Computed values

bare Co(0001), F atom (bonded to W, and to Co of the surface; F-W 1.99 Å, F-surface Co 2.09 Å; one of 2 alike) of intact adsorbed WF6, coverage 1.19 per nm² | r2SCAN ΔSCF on r2SCAN+rVV10 geometries (remark: not checked against measurements; partly dissociated, with a bond stretched by over 18%) | ΔBE(F 1s) vs. F bonded to W in WF6(g) (adsorbate-free surface work function Φ added): -4.41 eV | F 1s BE shift, initial-state part (adsorbate-free surface WF added, reference: F bonded to W in gas-phase WF6): -1.55 eV | F 1s BE shift due to final-state effects, referenced to F bound to W in WF6 vapor (WF of the adsorbate-free surface added to the BE): -2.86 eV
α-cristobalite SiO2(101) with 4.9 single silanols per nm², F atom (in F4H3N2W; bonded to W) of the adsorbed product of the step O-WF5* + N2H4 → O-WF4(NHNH2)* + HF (earlier: WF6 binds at O-H and loses F as HF), coverage 0.61 per nm² | HSE06 ΔSCF on r2SCAN+rVV10 geometries (remark: not checked against measurements; the product may have lower forms; less sure, as electrons probably drifted into a level that the hole pulls down) | F 1s core-level shift (CLS) from the line of F bound to W in gas-phase WF6: -2.23 eV
CdTe, F_Te, charge -1, atom: F with 2 Cd at 2.21 to 2.22 Å, part of the defect | PBEsol ΔSCF on r2SCAN geometries (remark: such values missed their lab check, which had only other elements) | F 1s binding energy minus that of fluorine substituting for tellurium in charge state +1: -0.65 eV
clean GaN(10-10), F atom (bonded to Xe, and to Ga of the surface) of intact adsorbed XeF2, 1.01 nm⁻² coverage | r2SCAN ΔSCF on r2SCAN+rVV10 geometries (remark: not checked against measurements; at best metastable, as a reacted form is lower; less sure, as electrons probably drifted into a level that the hole pulls down) | F 1s core-level shift (CLS) from the line of F bound to Xe in gas-phase XeF2: -1.70 eV | final-state component ΔE_final of the F 1s shift from F bonded to Xe in XeF2 gas: -2.49 eV
NH-terminated TiN(111) (1 ML of NH on the sites of the next N layer), F atom (in F3Ti; bonded to Ti; one of 3 alike) of the adsorbed product of the step N-H* + TiF4 → N-TiF3* + HF, 1.08 nm⁻² coverage | PBEsol ΔSCF on r2SCAN+rVV10 geometries (remark: not checked against measurements; an idealized termination; the product may have lower forms) | ΔBE(F 1s) vs. F bonded to Ti in TiF4(g) (adsorbate-free surface work function Φ added): -4.99 eV
pristine molybdenum (110) substrate, F atom (bonded to C; F-C 1.34 Å; one of 3 alike) of intact adsorbed hexafluoroacetylacetone (enol), 0.89 nm⁻² coverage | r2SCAN ΔSCF on r2SCAN+rVV10 geometries (remark: not checked against measurements) | core-level F 1s binding-energy shift (relative to F bonded to C in gaseous Hhfac, F-C 1.35 Å, after adding the adsorbate-free surface's work function): -2.09 eV | initial-state part of the F 1s shift (relative to F bonded to C in gaseous Hhfac, F-C 1.35 Å, after adding the adsorbate-free surface's work function): -0.22 eV | final-state (screening) part of the F 1s shift (relative to F bonded to C in gaseous Hhfac, F-C 1.35 Å, after adding the adsorbate-free surface's work function): -1.87 eV
TiO2(001) (anatase, hydroxylated, terminal OH at 4.7 nm⁻²), F atom (bonded to Mo, and to Ti of the surface; F-Mo 2.06 Å, F-surface Ti 2.03 Å) of intact adsorbed MoF6, 0.78 nm⁻² coverage | PBEsol ΔSCF on r2SCAN+rVV10 geometries (remark: not checked against measurements; the real surface's full reconstruction is left out; at best metastable, as a reacted form is lower) | F 1s core-level shift (CLS) from the line of F bound to Mo in gas-phase MoF6: -2.29 eV
buckled-dimer Si0.5Ge0.5(100)p(2×2) surface without adsorbates, F atom (bonded to Ge of the surface) of reacted NF3 (split into FN (on Ge and Si), F (on Si) and F (on Ge)), 0.82 nm⁻² coverage | r2SCAN ΔSCF on r2SCAN+rVV10 geometries (remark: not checked against measurements; one random arrangement of the alloy; other products may be lower) | F 1s core-level shift (CLS) from the line of F bound to N in gas-phase NF3: -5.57 eV | initial-state component of the F 1s binding energy shift with respect to F bound to N in gaseous NF3: -3.02 eV | final-state component ΔE_final of the F 1s shift from F bonded to N in NF3 gas: -2.55 eV
clean RuAl(110), F atom (bonded to C; one of 6 alike) of intact adsorbed hexafluorobutadiene, 1.00 nm⁻² coverage | PBEsol ΔSCF on r2SCAN+rVV10 geometries (remark: not checked against measurements; at best metastable, as a reacted form is lower) | ΔEB(F 1s) + Φ(adsorbate-free surface), relative to the average over 6 F bonded to C in gaseous C4F6: -3.64 eV